Calculated properties

crystal	symmetry	system	theory	remark	result
gaseous MoF3Cl2	-	name: dichlorotrifluoromolybdenum	r2SCAN-D4//ωB97X-D3(BJ)	not checked against measurements	vertical ionization energy 9.44 eV; adiabatic ionization energy 9.21 eV; vertical electron affinity 2.74 eV; adiabatic electron affinity 3.30 eV; anion vertical detachment energy 3.60 eV
gas-phase dissociative ionization e⁻ + In(CH2Ph)Cl2 → InCl2⁺ + CH2Ph + 2 e⁻	-	-	r2SCAN-D4//ωB97X-D3(BJ)	not checked against measurements	thermochemical threshold energy at 0 K 10.11 eV
zinc-blende BP	F-43m	Y substitutional on B, 1 x 10^20 uncharged defects per cm³, yttrium relaxed away from the ideal site	HSE06 (partly with r2SCAN force constants) + T-matrix and Boltzmann transport	the same calculation in r2SCAN missed its lab check; from a small supercell, whose images affect the defect strongly	mean phonon-defect scattering rate (1.5 THz) 0.76 ns⁻¹; mean phonon-defect scattering rate (2 THz) 7.1 ns⁻¹; mean phonon-defect scattering rate (3 THz) 39 ns⁻¹; mean phonon-defect scattering rate (4 THz) 160 ns⁻¹; mean phonon-defect scattering rate (6 THz) 130 ns⁻¹; mean phonon-defect scattering rate (8 THz) 170 ns⁻¹
InGaZnO4 (amorphous, low density, 4.75 g/cm³)	-	In atom (bonded to 5 O; 3.73 Å from the defect) at an O vacancy holding one H (charge -1; as H on metal; the missing O was bonded to 2 In, 1 Ga and 1 Zn; nearest metals Zn at 2.1 Å, Ga at 2.2 Å, In at 2.6 Å, Ga at 3.2 Å and In at 3.2 Å)	r2SCAN	such values missed their lab check, which had only other elements; a learned potential made the glass; it may ionize in a larger cell; metals trap two of the electrons, and in HSE06 such forms are almost never as stable as charge +1; includes a lasting rearrangement of the glass	quadrupole coupling C_Q of ¹¹⁵In 183 MHz; field-gradient asymmetry η 0.78
pair of neutral Ti and Ge atoms in vacuum	-	lowest state found, E(AB) − E(A) − E(B)	scalar-relativistic MP2	not checked against measurements	interaction energy (1.2 Å apart) 41.77 eV; interaction energy (1.5 Å apart) 10.69 eV; interaction energy (1.6 Å apart) 6.330 eV; interaction energy (1.8 Å apart) 1.865 eV; interaction energy (2 Å apart) -1.863 eV; interaction energy (2.2 Å apart) -1.176 eV
adsorbate-free Rh(111)	-	C atom (in C6H5CoO; bonded to O and Co, and to 3 Rh of the surface) of the adsorbed product of the step CoCp(CO)2 → Co(C5H5)(CO)* + CO*, surface concentration Γ = 1.01 nm⁻²	PBEsol ΔSCF on r2SCAN+rVV10 geometries	its lab check passed, but had no case like this; the product may have lower forms	core-level C 1s binding energy (from the Fermi level, calibrated to one measured line) 285.50 eV
a-InGaZnO (In:Ga:Zn = 2:1:1)	-	H atom (neighbours Zn at 1.67 Å (which has 3 O), In at 1.83 Å (4 O); nearest O at 2.32 and 2.72 Å) at an O vacancy holding one H (charge 0; as H on metal; the missing O was bonded to 3 In and 1 Zn; nearest metals Ga at 1.7 Å, In at 1.8 Å, In at 2.3 Å, Zn at 2.9 Å and In at 3.6 Å)	r2SCAN	a learned potential made the glass; this form is never the stable one in HSE06	net s spin on the atom (in its PAW sphere) 0.003 electrons
H2S/hydroxylated m-ZrO2(001), bridging OH density 7.5 nm⁻²	-	associative (non-dissociative) adsorption at 0.93 nm⁻²	ωB97M-V//r2SCAN+rVV10	not checked against measurements	adsorption energy (negative if bound) -0.57 eV
amorphous SiO2 with one added Y atom	-	Fermi level at the middle of the band gap	DD-PBE0 on r2SCAN geometries	not checked against measurements; a learned potential made the glass	most stable charge state 1 e
the reaction CH2OH* → CHOH* + H* on Si/Ti-terminated Ti5Si3(0001)	-	-	rev-vdW-DF2	not checked against measurements; the program warned about an electronic state	reaction energy (each species adsorbed separately) -0.71 eV
Ni2Al3	P-3m1	Cu on Al's site, the 2d Al site	RPBE + defect scattering theory	not checked against measurements	residual resistivity in the dilute limit (averaged over directions) 5.05 μΩ cm per at.%
monoclinic Ga2O3	-	defect pair of a C substitutional on O and a H interstitial defect, charge 0, spin 1/2, on the O site with 3 Ga at a mean 1.91 Å, about Cs symmetry, nucleus: Ga with 5 O at 1.94 to 2.08 Å and 1 C at 2.09 Å, 2.09 Å from the atom with the most spin, mean of 2 alike	DD-PBE0 on HSE06 geometries	this charge is never the stable one; the isotropic part lacks core polarization	isotropic ⁶⁹Ga hyperfine coupling a 193 MHz; axial ⁶⁹Ga hyperfine coupling b (A∥ = a + 2b) 26.1 MHz